First-principles data

r²SCAN molecular dynamics run on initially bare MgO(100), then modified (O replaced by 2 F: 5.7 per nm²), recoil ejection of Mg from the surface, kick along the outward normal to the Mg atom, which has 3 Mg-O and 2 Mg-F bonds to the surface and lies 2.27 Å below the highest atom, 1.41 nm² cell at 0 K, one trajectory after a recoil of 13.92 eV finished: magnetisation integrated within the Mg's atomic spheres at t = 51.69 fs = 0.22 Bohr magnetons, magnetisation integrated within the Mg's atomic spheres at t = 65.86 fs = 0.17 Bohr magnetons, magnetisation integrated within the Mg's atomic spheres at t = 82.29 fs = 0.11 Bohr magnetons, magnetisation integrated within the Mg's atomic spheres at t = 100 fs = 0.08 Bohr magnetons, magnetisation integrated within the Mg's atomic spheres at t = 118 fs = 0.08 Bohr magnetons